Calculated properties

compound & symmetry & system & functional & ΔE$_{hydrolysis}$ (to PH$_{3}$) [eV per H₂O] \\
\hline
trigonal Na$_{20}$P$_{3}$Sr$_{6}$ & P$\bar{3}$ & anion: P & r²SCAN & -1.27 \\